## InSbSe, 2D sheet
SG4 results
remark: doubtful
electron affinity: 3.79 eV

## SrNi2Ge in P63/mmc, neutral Ni vacancy, 32-atom cell, from the pure elements
r²SCAN+rVV10 results
E_f: 0.55 eV

## MgPb₂S₂Se in P3m1, neutral lead vacancy (next to 3 S and 3 Se), 24-atom cell, from the pure elements
BLYP results
remark: doubtful: it includes the strain energy of another functional's geometry
E_f: 2.11 eV

## YPd₂Si₂ in I4/mmm, platinum-for-palladium substitution, 5.56% Pt
TASK results
electronic density of states near the Fermi level (within about 0.4 eV): 0.416 states/eV per atom

## Ti₃MoAlCo in Amm2
PET-OMat-S (machine-learned potential) results
incompressibility: 137 GPa

## Sc₃S₄ in P1̄, chlorine-for-sulfur substitution (4-fold site), 1 in 16
r2SCAN results
energy of substitution: 0.27 eV

## Y₂Au₂ZnHg₂ in Cm
r2SCAN results
computed band gap: 0.00 eV

## ScAl₅N₆ in P31m, neutral oxygen interstitial, 36-atom cell, from the pure elements
MACE-MPA-0+D3(BJ) (machine-learned potential) results
E_f: 0.73 eV

## Nb₂S in P4/nmm
GFN1-xTB (tight binding) results
remark: doubtful: it relaxed to a cell whose proportions differ from the given one's by over 8%
average volume per atom: 16.9 Å³ per atom

## Mg₄Zn₄S₅Se₃ in P3m1
HSE06 results
computed widest gap in the density of states around EF: 2.817 eV
computed HOMO-LUMO gap: 2.817 eV

## Mo₆PtGa in Pm3̄, neutral platinum vacancy, 32-atom cell
r2SCAN results
average outward relaxation of the first-neighbor shell around the defect: -0.061 angstrom
displacement d_max of the most displaced host atom: 0.062 angstrom

## IrRh2Zn in I4/mmm
r2SCAN results
a: 3.816 angstrom
lattice constant c: 7.559 angstrom
density: 13.98 g/cc
average nearest-neighbor distance: 2.686 angstrom
minimum nearest-neighbour distance: 2.686 angstrom

## CaRhSiN in P4/nmm, neutral nitrogen antisite on the silicon site, 32-atom cell
PBEsol results
electronic density of states near the Fermi level (within about 0.4 eV): 0.188 states/eV per atom

## TiPt12Sn3 in P4/mmm, Zn substituting for Sn (site 1 of 2), 1 in 6
r²SCAN+SOC results
remark: doubtful: it includes the strain energy of another functional's geometry
energy of substitution: -0.33 eV

## Ca₂Ag₂Al₃Ga₃ in C2
r2SCAN results
remark: doubtful
mixing energy relative to CaAgGa₃ and CaAgAl₃ in the I4mm structure: -50.02 meV atom⁻¹

## Cu₂NiIn in Cmcm
SevenNet-l3i5 (machine-learned potential) results
incompressibility: 126 GPa